Computed values

substrate-free ZrO2 film with a thickness of 8 cation layers, cut parallel to the (001) plane of the polar Pca21 crystal, polar axis c, 1×2 cell, with 1 × (O²⁻ added on the positive face and O²⁻ taken off on the negative face) per 53 Å² cell / r2SCAN+rVV10 (remark: not checked against measurements) / effective coordination number (ECN) in cation layer 7, counting from the positively polarised face 6.4 / effective coordination number (ECN) in cation layer 8, counting from the positively polarised face 5.1
freestanding corundum-type Al2O3 (α phase, R-3c) nanosheet with (10-10) faces and a thickness of 12 cation layers, indexed on a 4.8 × 4.8 × 13.0 Å cell, with 2 × (O replaced by 2 F) on each face per 62 Å² cell / r2SCAN+rVV10 (remark: not checked against measurements) / ECoN in cation layer 7 (numbered from the side with the higher vacuum level) 5.8 / ECoN in cation layer 8 (numbered from the side with the higher vacuum level) 5.8 / ECoN in cation layer 9 (numbered from the side with the higher vacuum level) 5.8 / ECoN in cation layer 10 (numbered from the side with the higher vacuum level) 5.6 / ECoN in cation layer 11 (numbered from the side with the higher vacuum level) 5.4 / ECoN in cation layer 12 (numbered from the side with the higher vacuum level) 4.6
free-standing rock-salt (Fm-3m) MgO(110) slab with 10 cation layers, 2×2 cell, with 2 × (O replaced by NH) on each face per 50 Å² cell / r2SCAN+rVV10 (remark: not checked against measurements; sensitive to the arrangement of H) / ECoN in cation layer 7 (numbered from the side with the higher vacuum level) 6.0 / ECoN in cation layer 8 (numbered from the side with the higher vacuum level) 6.0 / ECoN in cation layer 9 (numbered from the side with the higher vacuum level) 5.9 / ECoN in cation layer 10 (numbered from the side with the higher vacuum level) 3.9
substrate-free Hf0.5Zr0.5O2 film with a thickness of 16 cation layers, cut parallel to the (101) plane of the polar Pca21 crystal, polar axis c, Hf and Zr in alternate planes, bare / r2SCAN+rVV10 (remark: not checked against measurements; it may have no barrier to the lower form; only metastable) / effective coordination number (ECN) in cation layer 7, counting from the positively polarised face 6.5 / effective coordination number (ECN) in cation layer 8, counting from the positively polarised face 6.5 / effective coordination number (ECN) in cation layer 9, counting from the positively polarised face 6.5 / effective coordination number (ECN) in cation layer 10, counting from the positively polarised face 6.5 / effective coordination number (ECN) in cation layer 11, counting from the positively polarised face 6.5 / effective coordination number (ECN) in cation layer 12, counting from the positively polarised face 6.4
free-standing fluorite (Fm-3m) CeO2(110) slab with 8 cation layers, with 2 HF taken up on each face per 42 Å² cell / r2SCAN+rVV10 (remark: not checked against measurements; sensitive to the arrangement of H) / ECoN in cation layer 7 (numbered from the side with the higher vacuum level) 7.9 / ECoN in cation layer 8 (numbered from the side with the higher vacuum level) 6.5
a free-standing (101) film of 8 cation layers cut from polar orthorhombic (Pca21) HfO2, polar axis c, with 2 × (F⁻ added on the positive face and O replaced by F on the negative face) per 36 Å² cell / r2SCAN+rVV10 (remark: not checked against measurements; it may have no barrier to the lower form; only metastable) / effective coordination number (ECN) in cation layer 7, counting from the positively polarised face 6.3 / effective coordination number (ECN) in cation layer 8, counting from the positively polarised face 4.8